tetragonal BePbS2 (P4/mmm, No. 123)
functional: PET-OMat-S (machine-learned potential)
frequency of the lowest Γ-point optical mode (negative values denote imaginary frequencies): -364.8 1/cm

rhombohedral Au2In3Sn (R3m, No. 160), under uniaxial strain of +1.5% in the [1-100] direction, other dimensions fixed
functional: PET-OMAD-S (machine-learned potential)
E_strain: 1.368 meV/atom
uniaxial tensile stress (negative in compression): 1.197 GPa